Computed values

LDA on r2SCAN+rVV10 geometries predicts that a polar o-phase (Pca21) Hf0.5Zr0.5O2 (100) film with 6 layers of metal ions and vacuum on both sides (polar axis c, Hf and Zr in alternate planes, 1×2 cell, bare, doped with 1 La for Hf and 1 interstitial H per 51 Å² cell, dopants in the outermost cation layer at the face with the lower vacuum level before doping) (remark: the same calculation in r2SCAN+rVV10 missed its lab check; the doped film is only metastable) has a ΔE_seg referenced to the film's central layers (negative if exothermic) of -2.455 eV per La.
r2SCAN on r2SCAN+rVV10 geometries predicts that a polar o-phase (Pca21) HfO2 (100) film with 6 layers of metal ions and vacuum on both sides (polar axis c, 1×2 cell, bare, doped with 1 La for Hf and 1 interstitial H per 51 Å² cell, dopants in the outermost cation layer) (remark: the same calculation in r2SCAN+rVV10 missed its lab check; the doped film is only metastable; the doped film is only metastable with the dopants in the middle) has a ΔE_seg referenced to the film's central layers (negative if exothermic) of -2.811 eV per La.